Computed values

According to DFT (r2SCAN), ordered Mg0.2Zn0.8O [P6_3mc, #186] has a CBM effective mass of 0.24 m0.
At the PBE+D3(BJ) level, 1T-TiSe2 (remark: without LO-TO splitting) shows an ω_max(Γ) of 311 1/cm.